{"formula": "inverse spinel Mg2TiO4", "sg": "Imma", "xc": "HSE06 hybrid DFT", "calculated energy gap [eV]": 4.36}
{"formula": "Pd₂Ga", "sg": "P6₃/mmc, #194", "xc": "r2SCAN meta-GGA", "calculated energy gap [eV]": 0.00}
{"formula": "Ba₃TiAs₃", "sg": "Cmce, #64", "xc": "HSE06 hybrid DFT", "calculated energy gap [eV]": 0.00}
{"formula": "MgAsSe₃", "sg": "R3̄, #148", "xc": "HSE06 hybrid DFT", "calculated energy gap [eV]": 2.32}
{"formula": "ZrPd₇Al₂", "sg": "I4/mmm, #139", "xc": "r2SCAN meta-GGA", "calculated energy gap [eV]": 0.00}
{"formula": "Sm₇VO₄Se₈", "sg": "Pbam, #55", "xc": "HSE06 hybrid DFT", "remark": "4f levels left out", "calculated energy gap [eV]": 2.30}
{"formula": "AgMnCrS₄", "sg": "Imma, #74", "xc": "HSE06 hybrid DFT", "calculated energy gap [eV]": 0.00}
{"formula": "CuZrF₆·4H₂O", "sg": "P2₁/c, #14", "xc": "HSE06 hybrid DFT", "calculated energy gap [eV]": 4.98}
{"formula": "K6Be4O(CO3)6", "sg": "R-3", "xc": "r2SCAN meta-GGA", "calculated energy gap [eV]": 5.51}
{"formula": "PbSmCuSe₃", "sg": "Cmcm, #63", "xc": "HSE06 hybrid DFT", "remark": "4f levels left out", "calculated energy gap [eV]": 2.02}
{"formula": "CsTlRu₂O₈", "sg": "C2/m, #12", "xc": "r2SCAN meta-GGA", "calculated energy gap [eV]": 0.00}
{"formula": "Sr(OH)Cl", "sg": "P6₃mc, #186", "xc": "HSE06 hybrid DFT", "calculated energy gap [eV]": 6.59}
{"formula": "NaSmP2S6", "sg": "P21/c", "xc": "HSE06 hybrid DFT", "remark": "4f levels left out", "calculated energy gap [eV]": 3.79}
{"formula": "C₁₃H₇ClN₂O₂", "sg": "P1̄, #2", "xc": "r²SCAN+rVV10", "calculated energy gap [eV]": 2.67}
{"formula": "ZrV₂O₇", "sg": "Pa3̄, #205", "xc": "HSE06 hybrid DFT", "calculated energy gap [eV]": 4.05, "experiment": "optical gap 2.05 eV (ceramic, 298 K, UV-vis absorption)"}
{"formula": "C₈H₄FN₃O₃", "sg": "P1̄, #2", "xc": "r²SCAN+rVV10", "calculated energy gap [eV]": 2.32}
{"formula": "BaLaNiSe₃", "sg": "Cmcm, #63", "xc": "HSE06 hybrid DFT", "calculated energy gap [eV]": 1.39}
{"formula": "HfMoO₄", "sg": "C2/m, #12", "xc": "HSE06 hybrid DFT", "calculated energy gap [eV]": 1.76}
{"formula": "CsKCuCl₄", "sg": "P2₁/m, #11", "xc": "HSE06 hybrid DFT", "calculated energy gap [eV]": 2.45}
{"formula": "Na₄OBr₂", "sg": "I4/mmm, #139", "xc": "HSE06 hybrid DFT", "calculated energy gap [eV]": 3.46}
{"formula": "YVCo2Sb2", "sg": "Pmn21", "xc": "HSE06 hybrid DFT", "calculated energy gap [eV]": 1.28}
{"formula": "LaScMg₄", "sg": "Cm, #8", "xc": "r2SCAN meta-GGA", "calculated energy gap [eV]": 0.00}
{"formula": "Li₆MnV₃(PO₄)₆", "sg": "P1, #1", "xc": "r²SCAN+U", "calculated energy gap [eV]": 0.54}
{"formula": "Mg₄BiSbN", "sg": "Cmcm, #63", "xc": "HSE06 hybrid DFT", "calculated energy gap [eV]": 0.00}